First-principles data

- Ti2Ta2Zn (Fmmm, no. 69), (100) face, 6.9 Å thick layer: LDA (remark: doubtful: it includes the strain energy of another functional's geometry) surface energy 2.6 J/m^2
- Ca2CuO3 (Immm), (100) surface, 4.8 Å film: LDA (remark: doubtful: it includes the strain energy of another functional's geometry) surface energy 1.9 J/m^2
- CaSc4Pd5 (P4/mmm, no. 123), (110) face, 9.4 Å thick layer: HSE06 (remark: doubtful: it includes the strain energy of another functional's geometry) surface energy 1.1 J/m^2
- RuCo3Cu (R3m, no. 160), (11-20) face, 7.6 Å thick layer: BEEF-vdW (remark: doubtful: it includes the strain energy of another functional's geometry) surface energy 2.2 J/m^2